Computed values

OsAl (Pm-3m), Ar_i defect, at 1 bar Ar, assuming no compound formation by r2SCAN+rVV10 on rescaled r2SCAN geometries (remark: not checked against measurements; the small cell strains the interstitial, raising its energy) -> log10 of the equilibrium concentration of dissolved Ar in atoms per host atom at 100 °C -174.4, log10 of the equilibrium concentration of dissolved Ar in atoms per host atom at 400 °C -99.5, log10 of the equilibrium concentration of dissolved Ar in atoms per host atom at 800 °C -64.7